Calculated properties

formula & symmetry & method & polaronic binding energy of a conduction electron [meV] \\
\hline
Dy1 O6 Rh1 Sr3 & R-3c, no. 167 & DFT (r2SCAN) & 311 \\